DFT results

BaSnSiS4 (space group P21/m) / r²SCAN with spin–orbit coupling / valence spin splitting: 0.00 meV / valence spin splitting coefficient α: 0.00 eV Å / conduction spin splitting: 0.00 meV / conduction spin splitting coefficient α: 0.00 eV Å
cadmium phosphorus triselenide (Cd2P2Se6) (space group R-3) / r²SCAN with spin–orbit coupling / valence spin splitting: 0.00 meV / valence spin splitting coefficient α: 0.00 eV Å / conduction spin splitting: 0.00 meV / conduction spin splitting coefficient α: 0.00 eV Å
In2SeS (space group R3m) / r²SCAN with spin–orbit coupling / valence spin splitting: 44 meV / valence spin splitting coefficient α: 0.25 eV Å / conduction spin splitting: 160 meV
wolframite-type scandium orthotantalate / r²SCAN with spin–orbit coupling / valence spin splitting: 0.00 meV / valence spin splitting coefficient α: 0.00 eV Å / conduction spin splitting: 0.00 meV / conduction spin splitting coefficient α: 0.00 eV Å
CaAgP (space group P4/nmm) / r²SCAN with spin–orbit coupling / valence spin splitting: 0.00 meV / valence spin splitting coefficient α: 0.00 eV Å / conduction spin splitting: 0.00 meV / conduction spin splitting coefficient α: 0.00 eV Å
Na3WO3F3 (space group R3) / r²SCAN with spin–orbit coupling / valence spin splitting: 5 meV / conduction spin splitting: 0.00 meV
BaNb2O3(AsO4)2 (space group R-3m) / r²SCAN with spin–orbit coupling / valence spin splitting: 0.00 meV / valence spin splitting coefficient α: 0.00 eV Å / conduction spin splitting: 0.00 meV / conduction spin splitting coefficient α: 0.00 eV Å
TlTaSi3O9 (space group P-6c2) / r²SCAN with spin–orbit coupling / valence spin splitting: 14 meV / conduction spin splitting: 32 meV